Calculated properties

YSc5WO12 [P1] by GGA-PBEsol => atomic volume 11.5 Å³/atom
Mg2HfTiO6 [R3] by HSE06 => highest Γ-point phonon frequency of the simulation cell 785.4 1/cm, mixing energy relative to MgTiO3 and MgHfO3 in the R3c structure 14.67 meV/atom
Heusler TiRu2Sn by rSCAN => atomic volume 15.3 Å³/atom
GaAlSeS [P3m1, no. 156], -2% isotropic strain within the (0001) plane by LDA => strain energy E_s 7.142 meV/atom, average of the two in-plane principal stresses (tension taken as positive) -2.619 GPa
Ag2CdSiSe4 [I-42m, no. 121], under uniaxial strain of +1% in the [001] direction by GGA-PBEsol => strain energy E_s 0.229 meV/atom, longitudinal stress in uniaxial tension (+) or compression (−) 0.298 GPa
Y2GaGe [Amm2, no. 38] by PET-MAD-S 1.6 (machine-learned potential) => lowest optical phonon frequency at Γ (imaginary shown as negative) 91.92 1/cm
LiCaSeCl [R3m] by r²SCAN (remark: doubtful) => hole effective mass m_h* harmonically averaged over directions 2.537 m_0
YScIn2N4 [C2/m, no. 12], -1.2% isotropic strain within the (001) plane by r²SCAN+rVV10 => strain energy E_s 4.199 meV/atom, average of the two in-plane principal stresses (tension taken as positive) -4.499 GPa
Ba3LaO4 [C2/m], -4.5% biaxial strain in the (001) plane, other dimensions held by r²SCAN (remark: without LO-TO splitting) => ω_max(Γ) 414 1/cm
NaLiCdSnTe4 [I-4] by GGA-PBEsol => hole effective mass m_h* harmonically averaged over directions 0.397 m_0, arithmetic mean of the Voigt and Reuss shear moduli 6.41 GPa, VRH-averaged elastic modulus E 17.63 GPa, elastic constant C11 33.54 GPa, elastic constant C12 20.88 GPa, elastic constant C13 21.12 GPa
Zn5Hg3S8 [P3m1, no. 156] by GGA-PBEsol => hole effective mass m_h* harmonically averaged over directions 0.314 m_0
Nb3Ru4Al [Cmmm] by r²SCAN => DOS within ~0.2 eV of E_F 0.725 states/eV per atom
Mg2BeHgZn2Te6 [C2, no. 5] by HSE06 => calculated minimum direct band gap 2.102 eV
wurtzite MgTe [P63mc], +1.5% shear strain between [11-20] and [0001] by r²SCAN (remark: without LO-TO splitting) => ω_max(Γ) 266 1/cm
Mo2RuCu [Cmmm, no. 65], same cell size and shape as Ta2RuCu by r²SCAN => average distance from each atom to its closest neighbor 2.747 Å, mean Mo-site bond distance (CN = 12) 2.795 Å
wurtzite CdS [P63mc], +1.5% biaxial strain in the (0001) plane by LDA => strain energy E_s 3.067 meV/atom, average of the two in-plane principal stresses (tension taken as positive) 1.491 GPa